Within r²SCAN molecular dynamics, the recoil ejection of Br from the surface of bare amorphous InGaZnO4 plus 1.7 HBr/nm² (single recoil event of 4.917 eV, Br knocked outward at 0° to the surface normal, starting 0.52 Å below the highest atom, 1 Br-Ga bond to the substrate, 1.16 nm² supercell at 0 K) (remark: a learned potential made the glass) is found to have a surface-normal KE of Br (t = 16.3 fs) of 4.14 eV, a surface-normal KE of Br (t = 32.8 fs) of 3.12 eV, a surface-normal KE of Br (t = 52.3 fs) of 2.22 eV, a surface-normal KE of Br (t = 76.3 fs) of 1.49 eV, a surface-normal KE of Br (t = 104.8 fs) of 1.03 eV and a surface-normal KE of Br (t = 139.3 fs) of 0.77 eV.